DFT results

At the r2SCAN meta-GGA level, CHf2N (Pnnm, no. 58) shows a density of states within about 0.2 eV of the Fermi energy of 0.273 states/eV per atom.
At the MACE-MPA-0 (machine-learned potential) level, CuSiSr2 (R3m, no. 160) shows a C44 of 6.96 GPa and a Hill-averaged Poisson ratio of 0.276.
According to HSE06 hybrid DFT, C4N4PbS4Sr (C2, no. 5) has a D_calc of 3.186 g cm⁻³, a mean nearest-neighbour (NN) spacing of 1.518 Å, a lattice parameter a of 10.10 Å, a length of lattice vector b of 6.556 Å, a lattice parameter c of 8.298 Å and an angle β between the conventional lattice vectors a and c of 89.88 deg.
According to r2SCAN meta-GGA, AsGaInSb (P3m1, no. 156) (+0.75% biaxial strain in the (11-20) plane) has a frequency of the lowest Γ-point optical mode (negative values denote imaginary frequencies) of 27.63 cm^-1.
At the HSE06 hybrid DFT level, AsBe2Li2P (P4mm, no. 99) shows a computed direct gap E_g,dir of 2.120 eV.
According to r2SCAN meta-GGA, F3KRb2 (I4/mmm, no. 139) has an average volume per atom of 29.1 A^3/atom.
According to HSE06 hybrid DFT, MoPt4 (I4/m, no. 87) (-0.5% biaxial strain in the (001) plane) has a density of states within about 0.2 eV of the Fermi energy of 0.654 states/eV per atom, an elastic strain energy of 1.018 meV/atom and an avg. in-plane stress (+ = tension) of -2.032 GPa.
According to SCAN, Al4As4CdSe (R3m, no. 160) has a direction-averaged hole mass m_h (harmonic mean) of 0.290 m_0.